First-principles data

GaAl3N2As2 (P3m1), on the lattice of GaAl3N2P2
functional: MS1
density of states within about 0.2 eV of the Fermi level: 0.069 states/eV per atom

Cr₇Mo (I4/mmm), under biaxial strain of +2% in the (001) plane
functional: LDA
density of states within about 0.2 eV of the Fermi level: 0.803 states/eV per atom

V5Mo2 (I4/mmm), on the lattice of Ta5Mo2
functional: r²SCAN
density of states within about 0.2 eV of the Fermi level: 1.649 states/eV per atom

Ga₂TiMg (P4/mmm), +1.6% strain along the [001] axis, no transverse cell relaxation
functional: mTASK
density of states within about 0.2 eV of the Fermi level: 0.328 states/eV per atom
mean Fermi velocity: 5.866 10⁵ m/s